Computed values

compound  case  theory  remark  result
amorphous InGaZnO₄  Ga atom (neighbours O at 1.84, 1.85, 1.88 and 1.89 Å; nearest metal Ga at 3.06 Å; 2.32 Å from the defect) at interstitial H (charge 0; as H on metal; nearest metals Zn at 2.0 Å, Ga at 2.3 Å, Ga at 2.5 Å, Zn at 2.6 Å and Zn at 2.7 Å)  r²SCAN  a learned potential made the glass; the structure isn't a minimum in HSE06; this form is never the stable one in HSE06  Ns↑ − Ns↓ in the atom's PAW sphere -0.004 electrons; np↑ − np↓ within the atomic PAW sphere -0.005 electrons; on-site d spin population (PAW sphere) 0.001 electrons
amorphous Ga2O3  O atom (neighbours Ga at 1.85 Å (which has 4 O), Ga at 1.86 Å (4 O), Ga at 1.99 Å (4 O); 3.24 Å from the defect) at an O vacancy holding two H (charge +1; as one H on metal and a hydroxyl; the missing O was bonded to 3 Ga; nearest metals Ga at 1.9 Å, Ga at 1.9 Å, Ga at 2.5 Å, Ga at 3.3 Å and Ga at 3.5 Å)  LAK on r2SCAN geometries  a learned potential made the glass; this form is never the stable one in HSE06  Ns↑ − Ns↓ in the atom's PAW sphere 0.016 electrons; np↑ − np↓ within the atomic PAW sphere 0.065 electrons
amorphous In-Ga-Zn oxide (In:Ga:Zn = 1:3:6)  H atom (neighbours Zn at 1.72 Å (which has 3 O), Zn at 1.76 Å (3 O); nearest O at 2.48 and 2.79 Å) at an O vacancy holding two H (charge +1; as two H on metals; the missing O was bonded to 4 Zn; nearest metals Zn at 1.8 Å, Zn at 2.1 Å, Zn at 2.5 Å, Zn at 2.8 Å and Ga at 3.4 Å)  HSE06 on r2SCAN geometries  a learned potential made the glass; the structure isn't a minimum in HSE06; this form is never the stable one in HSE06  Ns↑ − Ns↓ in the atom's PAW sphere 0.102 electrons
amorphous In-Ga oxide (In:Ga = 1:5)  H atom (neighbours Ga at 2.13 Å (which has 4 O), Ga at 2.17 Å (4 O); nearest O at 1.93 and 2.25 Å) with the most spin in its sphere at interstitial H (charge 0; as H on metal; nearest metals Ga at 2.1 Å, Ga at 2.2 Å, Ga at 2.9 Å, Ga at 2.9 Å and In at 3.1 Å)  LAK on r2SCAN geometries  a learned potential made the glass; the structure isn't a minimum in HSE06; this form is never the stable one in HSE06  Ns↑ − Ns↓ in the atom's PAW sphere 0.290 electrons
amorphous In-Ga-Zn oxide (In:Ga:Zn = 2:1:1)  Ga atom (neighbours O at 1.83, 1.87, 1.87 and 1.92 Å; nearest metal In at 2.94 Å; 2.84 Å from the defect) at an O vacancy holding two H (charge +1; as two H on metals; the missing O was bonded to 1 In, 1 Ga and 1 Zn; nearest metals Zn at 1.7 Å, Ga at 2.0 Å, In at 2.3 Å, Ga at 2.8 Å and Zn at 3.6 Å)  r²SCAN  a learned potential made the glass; the structure isn't a minimum in HSE06; this form is never the stable one in HSE06  Ns↑ − Ns↓ in the atom's PAW sphere -0.002 electrons; np↑ − np↓ within the atomic PAW sphere -0.002 electrons; on-site d spin population (PAW sphere) 0.001 electrons
amorphous mixed oxide of indium, gallium and zinc in the atomic proportions 1:3:2  Zn atom (neighbours O at 1.89, 1.90 and 1.94 Å; nearest metal Zn at 2.94 Å; 1.88 Å from the defect) at an O vacancy (charge +1; the missing O was bonded to 1 In, 1 Ga and 2 Zn; nearest metals Ga at 1.6 Å, Zn at 1.9 Å, Zn at 2.3 Å, In at 2.7 Å and Ga at 3.5 Å)  LAK on r2SCAN geometries  a learned potential made the glass; this form is never the stable one in HSE06  Ns↑ − Ns↓ in the atom's PAW sphere 0.003 electrons; np↑ − np↓ within the atomic PAW sphere 0.019 electrons; on-site d spin population (PAW sphere) 0.021 electrons
a-GaZnO (Ga:Zn = 5:1)  Ga atom (neighbours O at 1.86, 1.88, 1.96 and 2.00 Å; H at 1.78 Å; nearest metal Ga at 3.00 Å; 1.78 Å from the defect) at an O vacancy holding one H (charge 0; as H on metal; the missing O was bonded to 3 Ga; nearest metals Ga at 1.6 Å, Ga at 1.8 Å, Ga at 2.0 Å, Ga at 3.5 Å and Ga at 3.5 Å)  HSE06 on r2SCAN geometries  a learned potential made the glass; the structure isn't a minimum in HSE06; this form is never the stable one in HSE06  Ns↑ − Ns↓ in the atom's PAW sphere 0.017 electrons; np↑ − np↓ within the atomic PAW sphere 0.025 electrons; on-site d spin population (PAW sphere) 0.008 electrons
amorphous mixed oxide of indium, gallium and zinc in the atomic proportions 1:2:1  H atom (neighbours Ga at 1.69 Å (which has 4 O), In at 2.23 Å (4 O); nearest O at 2.56 and 2.69 Å) at an O vacancy holding one H (charge 0; as H on metal; the missing O was bonded to 2 In, 1 Ga and 1 Zn; nearest metals In at 1.7 Å, Zn at 1.9 Å, Ga at 2.5 Å, In at 2.7 Å and Zn at 3.9 Å)  LAK on r2SCAN geometries  a learned potential made the glass; this form is never the stable one in HSE06  Ns↑ − Ns↓ in the atom's PAW sphere 0.034 electrons
a-InZnO (In:Zn = 2:1)  Zn atom (neighbours O at 2.04, 2.10, 2.14 and 2.16 Å; H at 1.70 Å; nearest metal Zn at 2.76 Å; 1.7 Å from the defect) at an O vacancy holding one H (charge 0; as H on metal; the missing O was bonded to 2 In and 1 Zn; nearest metals In at 2.0 Å, In at 2.0 Å, Zn at 3.0 Å, Zn at 3.3 Å and In at 3.7 Å)  HSE06 on r2SCAN geometries  a learned potential made the glass; it may ionize in a larger cell; this form is never the stable one in HSE06  Ns↑ − Ns↓ in the atom's PAW sphere 0.004 electrons; np↑ − np↓ within the atomic PAW sphere 0.005 electrons; on-site d spin population (PAW sphere) 0.002 electrons
amorphous Ga-Zn oxide (Ga:Zn = 1:5)  O atom (neighbours Zn at 1.96 Å (which has 4 O), Zn at 1.98 Å (4 O), Zn at 1.98 Å (4 O), Zn at 2.13 Å (4 O); 2.45 Å from the defect) with the most spin in its sphere at interstitial H (charge 0; as H on metal; nearest metals Zn at 1.7 Å, Zn at 1.7 Å, Ga at 2.9 Å, Zn at 3.0 Å and Zn at 3.1 Å)  LAK on r2SCAN geometries  a learned potential made the glass; the structure isn't a minimum in HSE06; this form is never the stable one in HSE06  Ns↑ − Ns↓ in the atom's PAW sphere 0.005 electrons; np↑ − np↓ within the atomic PAW sphere 0.150 electrons
amorphous mixed oxide of indium, gallium and zinc in the atomic proportions 3:1:2  O atom (neighbours Ga at 1.85 Å (which has 4 O), Zn at 1.90 Å (4 O), Zn at 2.00 Å (4 O); 2.37 Å from the defect) at interstitial H (charge 0; as H on metal; nearest metals Zn at 1.9 Å, In at 2.0 Å, Ga at 2.6 Å, In at 2.9 Å and Zn at 3.0 Å)  r²SCAN  a learned potential made the glass; the structure isn't a minimum in HSE06; this form is never the stable one in HSE06  Ns↑ − Ns↓ in the atom's PAW sphere 0.003 electrons; np↑ − np↓ within the atomic PAW sphere 0.098 electrons
a-GaZnO (Ga:Zn = 1:1)  O atom (neighbours Ga at 1.80 Å (which has 4 O), Ga at 1.86 Å (3 O), Zn at 2.03 Å (5 O); 3.07 Å from the defect) at an O vacancy (charge +1; the missing O was bonded to 2 Ga and 1 Zn; nearest metals Ga at 1.7 Å, Ga at 2.9 Å, Zn at 3.0 Å, Ga at 3.0 Å and Ga at 3.7 Å)  LAK on r2SCAN geometries  a learned potential made the glass; this form is never the stable one in HSE06  Ns↑ − Ns↓ in the atom's PAW sphere 0.006 electrons; np↑ − np↓ within the atomic PAW sphere 0.049 electrons